Computed values

CdIn2S2Se2 in C2, monoclinic
functional: r²SCAN
ε(0): 9.5

Cu3Sc2AlO6 in C2/m, monoclinic
functional: GGA-PBEsol
ε(0): 12.5

BaO4IBr in Aea2, orthorhombic
functional: r²SCAN
ε(0): 6.7

CsNaZnS2 in I-4m2
functional: GGA-PBEsol
ε(0): 14.9

BaCu2O2 in I41/amd, tetragonal, +2.25% shear strain between [001] and [100]
functional: r²SCAN
ε(0): 14.7

LiLuS2 in P-3m1, trigonal
functional: GGA-PBEsol
ε(0): 18.7

CsK2Rb2F5 in C2/m, monoclinic, -2% uniaxial strain along [001]
functional: GGA-PBEsol
ε(0): 7.6

KAgF2 in P63/mmc
functional: r²SCAN
ε(0): 7.6

MgZn2S2Se in I-4m2
functional: SOGGA
ε(0): 8.5

strontium metatantalate in P-31m, trigonal
functional: r²SCAN
ε(0): 16.6
experiment: SrTa2O6 (phase not stated): static permittivity = 110

MgAg2SiS4 in I-4, tetragonal
functional: GGA-PBEsol
ε(0): 8.3

LaYNb2O8 in I-4, tetragonal
functional: GGA-PBEsol
ε(0): 19.9